DFT results

TiZrHf2N4 (C2/m, No. 12), (100) in-plane biaxial strain of -3% / DFT-PBEsol / mean density of states in a window of roughly ±0.2 eV centred on EF: 0.335 states/eV per atom / strain energy: 32.27 meV per atom / average in-plane stress (tensile positive): -16.22 GPa
Mg4As2N (I4/mmm, No. 139) / DFT-PBEsol / mean density of states in a window of roughly ±0.2 eV centred on EF: 0.487 states/eV per atom / Voigt–Reuss–Hill shear modulus: 29.62 GPa / Young's modulus E in the Hill approximation: 78.86 GPa / C11: 127.6 GPa / C12: 51.51 GPa / C13: 49.27 GPa